Compound, System, Theory, Remark, "Et − Ev (+1/0), In0.5Ga0.5As [eV]"
indium vacancy (V_In) close to the interface of arsenic-terminated In0.5Ga0.5As(001) with Al2O3, "In0.5Ga0.5As side of interface 2, 5.4 Å in, lower (001) face of In0.5Ga0.5As with As termination against Al2O3, 4 As first neighbours", DFT (r2SCAN), one site in one model; a metastable level in HSE06; the defect moves or rebonds away from this site; the same calculation in HSE06 missed its lab check, 0.17